| formula | symmetry | case | theory | remark | result |
|---|---|---|---|---|---|
| Si2N2O | Cmc21 | Cr on Si's site, charge +1, spin 1/2, about C1 symmetry, nucleus: Si with 1 O at 1.61 Å and 3 N at 1.70 to 1.77 Å, 3.0 Å from the atom with the most spin | HSE06 | the isotropic part lacks core polarization | isotropic ²⁹Si hyperfine coupling a -24.7 MHz; axial ²⁹Si hyperfine coupling b (A∥ = a + 2b) -2.17 MHz |
| wurtzite GaN | P63mc | Fe on Ga's site next to interstitial Be, in its lowest form at each charge | HSE06 | not checked against measurements | change in formation energy at a hydrostatic volume change of -1.5% (charge 0) 197 meV; change in formation energy at a hydrostatic volume change of +1.5% (charge 0) -194 meV; change in formation energy at -2% biaxial strain in the (001) plane (charge 0) 400 meV; change in formation energy at +2% biaxial strain in the (001) plane (charge 0) -447 meV; change in formation energy at -1% strain under uniaxial stress along [100] in the most favourable orientation (charge 0) 71 meV; change in formation energy at +1% strain under uniaxial stress along [100] in the most favourable orientation (charge 0) -78 meV |
| wurtzite GaN with 16.7% Li and 16.7% Ta on the cation sublattice | - | stress-free, single Ga32Li8Ta8N48 special quasirandom structure, collective polarization reversal through the hexagonal-BN-like intermediate | r²SCAN+rVV10 | this method missed its lab check; real films switch at far lower fields | intrinsic coercive field from the path's steepest slope (forward) 16.0 MV/cm; intrinsic coercive field from the path's steepest slope (backward) 18.1 MV/cm |
| bixbyite scandium sesquioxide | - | Fe on the Sc site, lattice site of multiplicity 8 and Wyckoff letter a, bonded to 6 O, bond lengths averaging 2.12 Å | HSE06 | this method missed its lab check on levels | emission width at 300 K (hole capture at charge -1) 0.70 eV |
| isolated Fe adatom on Mg(0001) | - | - | transition-state theory on r²SCAN+rVV10 | this method missed its lab check on barriers; only a scale, as the barrier is under 3 kT | rate per path of hopping in the easiest direction (25 °C) 6.6e+11 s⁻¹; rate per path of hopping in the easiest direction (100 °C) 7.8e+11 s⁻¹; rate per path of hopping in the easiest direction (250 °C) 9.5e+11 s⁻¹; rate per path of hopping in the easiest direction (400 °C) 1.1e+12 s⁻¹ |
| aqueous conversion of [Ni(H2PO4)3(H2O)3]⁻ (octahedral, triplet, ligand bound by 3 phosphoryl O, protonated at phosphoryl O ×6) to [Ni(H2PO4)3(H2O)2]⁻ (octahedral, triplet, ligand bound by 4 phosphoryl O, protonated at phosphoryl O ×6) | - | balanced by liquid water; ligand, in any protonation state: phosphate | LC-ωPBE-D3(BJ)/SMD//B3LYP-D4 with no outer waters | not checked against measurements | standard Gibbs energy change at 25 °C 10.9 kJ/mol |
| indium monophosphide | F-43m | In-site Mn at the 30° P-core Shockley partial, Burgers vector 1/6⟨112⟩, line along ⟨110⟩, glide plane (111), core structure: glide set, with its core atoms paired along the line, one defect per 16.7 Å of line | r2SCAN | this method missed its lab check in Si; includes the potential of a charged line, which depends on the cell | binding energy to the dislocation (positive if they attract, charge -1) 0.31 eV |
| clean Cu(100) single-crystal surface | - | ordered monolayer of the alkyne C12H5F17 (R-C≡CH → RCC* + ½ H2, R = 1H,1H,2H,2H-perfluorodecyl), 2.63 × 10¹⁴ molecules/cm², 1 per cell | optB88-vdW on rev-vdW-DF2 geometries | this kind of calculation missed its lab check; such changes were mostly too negative; noisy by about 0.05 eV | change in work function on coating 0.20 eV |
| dimerized Si(100) slab (2×1 reconstruction, one terminal H per dimer atom) | - | band of the umbrella of CH3 bonded to C (2 modes per cell) at the reacting site after the step Si-H* + Hf(MeCp)2Me(OMe) → Si-Hf(MeCp)2(OMe)* + CH4, lateral cell size 1.2 nm² | PBEsol | the product may have lower forms | harmonic wavenumber (intensity-weighted mean) 1339 cm-1 |
| amorphous In-Ga-Zn oxide (In:Ga:Zn = 5:1:6) | - | O atom (bonded to 2 In and 1 Zn; to 2 In and 2 Zn without the defect; 2.73 Å from the defect) at an O vacancy holding one H (charge +1; as H on metal; the missing O was bonded to 3 In and 1 Zn; nearest metals Zn at 2.0 Å, In at 2.3 Å, In at 2.4 Å, In at 2.8 Å and In at 2.8 Å) | r2SCAN | such values missed their lab check; a learned potential made the glass | quadrupole coupling C_Q of ¹⁷O 4.99 MHz; field-gradient asymmetry η 0.32 |
| surface reaction HCHO_ads → HCO_ads + H_ads on Rh(111) with 11.9 × 10¹⁴ cm⁻² of preadsorbed F | - | simulation cell of 1.01 nm² in the surface plane | harmonic transition-state theory on rev-vdW-DF2 | this method missed its lab check on clean surfaces' barriers; the barrier may be too high, as the path starts above the reactants' lowest state; any barrier to entering the layer is left out; only an estimate, as no saddle converged | log10 of the reaction probability per collision from the gas (300 °C, if the layer doesn't block it) -4.6 |
| gaseous SiF(OMe)3 | - | name: fluorotrimethoxysilane | binary-encounter-Bethe (BEB) theory on G0W0 levels//ωB97X-D3(BJ) | this method missed its lab check | peak total electron-impact ionization cross section 17.3 Å² |
| reaction Ir(MeCp)(cod)* → Ir(MeCp)* + cod* on Ir(211) precovered with 5.5 H per nm² | - | 1.82 nm² cell, cod: 1,5-cyclooctadiene | harmonic transition-state theory on RPBE//rev-vdW-DF2 | an adsorbate's ring lies on the surface, and has nearly left its metal; the barrier may be far too high, as the path may not begin at the reactant's lowest pose; a lower path may have been missed; may be too fast, as any rise to the separated fragments isn't counted; the reactant is unbound in this method, so this means little | log10 of the forward rate constant in s⁻¹ (200 °C) 1.5; log10 of the forward rate constant in s⁻¹ (300 °C) 3.5; log10 of the forward rate constant in s⁻¹ (400 °C) 4.8 |
| clean (-111) face of HfO2 in the monoclinic phase | - | C atom (in C9H17N2Zr; bonded to H, 2 C and Zr; one of 5 alike) of the adsorbed product of the step ZrCp(NMe2)3 → Zr(C5H5)(NMe2)2* + NMe2*, surface coverage 0.76 nm⁻² | PBEsol ΔSCF on r²SCAN+rVV10 geometries | its lab check passed, but had no case like this; the product may have lower forms | core-level C 1s binding energy (from the vacuum level of the adsorbate-free surface, calibrated to one measured line) 290.24 eV |
| bond cleavage in IrF6* yielding IrF5* and F* on the Al/Ir-terminated (110) facet of IrAl decorated with Ir adatoms at 15.6 nm⁻² | - | simulation cell of 1.02 nm² in the surface plane | RPBE//rev-vdW-DF2 | DFT didn't follow the whole path | activation barrier from the adsorbed reactant 0.94 eV; energy of the transition state relative to the gas-phase reactant -0.55 eV; energy of the transition state less that on the clean surface, both relative to the gas 2.04 eV |
| the aqueous cleavage of the Mo-O bond of MoO2(OH)-OMoO2OH (a cluster model of MoO3) by HF | - | 6 further explicit waters, etchant at 1 mol/L, a path on which the metal first binds the new group | r²SCAN-D4/SMD//B3LYP-D4 | this method missed its lab check; includes the metal's uptake of water; the metal may hold too few waters; forms with a further bridge, which can be much lower, were left out | Gibbs energy of the product complex relative to the separated reactants (25 °C) -5.7 kJ/mol |
| reaction Co(iPr-amd)2* → Co(iPr-amd)* + iPr-amd* on Si-terminated CoSi2(111) precovered with 4.0 I per nm² | - | 1.49 nm² cell, iPr-amd: N,N'-diisopropylacetamidinate | rev-vdW-DF2 | this method missed its lab check on clean surfaces' barriers; a lower path may have been missed; any barrier to entering the layer is left out | energy of the transition state relative to the gas-phase reactant 0.03 eV |
| non-crystalline Ga-Zn oxide of metal composition Ga:Zn = 5:1 | - | Ga atom (bonded to 4 O; 2.68 Å from the defect) at an O vacancy (charge +2; the missing O was bonded to 3 Ga; nearest metals Ga at 2.0 Å, Ga at 2.1 Å, Ga at 2.7 Å, Ga at 2.7 Å and Zn at 3.2 Å) | r2SCAN | such values missed their lab check; a learned potential made the glass | quadrupole coupling C_Q of ⁷¹Ga 13.3 MHz; field-gradient asymmetry η 0.28 |
| uncovered (0001) face of titanium | - | C atom (in C5HF4O2; bonded to 2 C and O, and to Ti of the surface) of reacted hexafluoroacetylacetone (enol) (split into C5HF4O2 (on Ti), 2 × F (on Ti) and H (on Ti)), surface coverage 0.84 nm⁻² | PBEsol ΔSCF on r²SCAN+rVV10 geometries | not checked against measurements; other products may be lower | core-level C 1s binding-energy shift (relative to C bonded to O and 2 C in gaseous Hhfac, 1.23, 1.43 and 1.54 Å from its heavy neighbours, after adding the adsorbate-free surface's work function) -3.41 eV |
| uncovered (110) face of tantalum | - | band of the skeletal bend at CH bonded to two C and Ru (mixed with the skeletal bend at Ru bonded to five C and four Ta; bend of CH bonded to two C and Ru; the higher in wavenumber of 2 such; 2 modes per cell) at the reacting site after the step RuCp2 → Ru(C5H5)* + C5H5*, lateral cell size 1.2 nm² | r²SCAN+rVV10 | such values missed their lab check in r2SCAN+rVV10; the product may have lower forms | harmonic wavenumber (intensity-weighted mean) 838 cm-1 |
| CH3CH2CH2(ads) → CH3CH2CH(ads) + H(ads) on clean Si-terminated ZrSi2(021), axes c < a < b | - | - | r²SCAN+rVV10//rev-vdW-DF2 | not checked against measurements | reaction energy (each species adsorbed separately) 0.32 eV |
| gaseous La(OH)(OiPr)2⁺ | - | doublet, cation of: hydroxodiisopropoxolanthanum | ωB97X-D3(BJ) | - | shortest La-O distance (center to ligand) 2.107 Å; longest La-O distance (center to ligand) 2.536 Å; smallest O-La-O angle 100 degrees; largest O-La-O angle 113 degrees |
| aqueous-phase splitting of the Ga(OH)2(H2O)-OSn(OH)3 cluster at its Ga-O linkage by HF (model for IGZO, ITO and other In, Ga, Zn or Sn oxides) | - | plus 3 explicit H2O, etchant conc. 1 M, route beginning with attachment of the incoming group to the metal | PBE0-D3(BJ)/SMD//B3LYP-D4 | this method missed its lab check; includes the metal's uptake of water; the metal may hold too few waters; forms with a further bridge, which can be much lower, were left out | Gibbs energy of the reactant complex relative to the separated reactants (25 °C) -57.4 kJ/mol; Gibbs energy of the first transition state relative to the separated reactants (Ga-F forms and 3 H transfers, 25 °C) -46.0 kJ/mol; Gibbs energy of the second transition state relative to the separated reactants (Ga-O breaks, 25 °C) -47.9 kJ/mol; Gibbs energy of the product complex relative to the separated reactants (25 °C) -53.9 kJ/mol |
| bare anatase TiO2(101) | - | O atom (in C9H21O3Ti; bonded to C and Ti) of the adsorbed product of the step Ti(OiPr)4 → Ti(OiPr)3* + OiPr*, coverage 0.86 per nm² | r²SCAN ΔSCF on r²SCAN+rVV10 geometries | its lab check passed, but had no case like this; the product may have lower forms | core-level O 1s binding energy (from the vacuum level of the adsorbate-free surface, calibrated to one measured line) 537.24 eV; core-level O 1s binding-energy shift (relative to the substrate's own line) 1.66 eV; initial-state part of the O 1s shift (relative to the substrate's own line) 0.86 eV; final-state (screening) part of the O 1s shift (relative to the substrate's own line) 0.80 eV |